{"compound": "potassium sodium sulfide (KNaS)", "space_group": "#62", "system": "selenium on the sulfur site, 1 in 8", "method": "r²SCAN", "lattice constant a [Å]": 7.821, "lattice constant b [Å]": 4.655, "lattice constant c [Å]": 8.340, "mean distance from the doped site to its 9 nearest neighbours [Å]": 3.151, "change in volume per atom [%]": 1.491}
{"compound": "tantalum iron arsenide (TaFeAs)", "space_group": "#62", "system": "neutral missing tantalum atom, 24-atom cell", "method": "HSE12s", "density of states within about 0.4 eV of the Fermi level [states/eV per atom]": 0.357}
{"compound": "Fe4Co7Pt3 intermetallic", "space_group": "#99", "system": "molybdenum on the iron site (site 3 of 4), 12.5% Mo", "method": "GGA-PBEsol", "lattice constant a [Å]": 2.726, "lattice constant c [Å]": 22.42, "mean distance from the doped site to its 8 nearest neighbours [Å]": 2.522, "change in volume per atom [%]": 0.728}
{"compound": "La2CoPtO6", "space_group": "P21/c", "system": "neutral O vacancy (site 2 of 3), 40-atom cell", "method": "r2SCAN+rVV10", "theoretical widest gap near the Fermi level [eV]": 1.248, "theoretical gap between filled and empty levels [eV]": 1.248}